Crystal & Space group & Theory & Result \\
\hline
CaIrGa & Pnma & r²SCAN & imaginary part of the interband dielectric function at 3 eV 10; imaginary part of the interband dielectric function at 5 eV 5.6 \\
Hf2Co3Pt3 & Pmmm, No. 47 & r²SCAN & ρλ product along the least favorable axis 52.4 ×10⁻¹⁶ Ω m²; transport spin polarization -28 % \\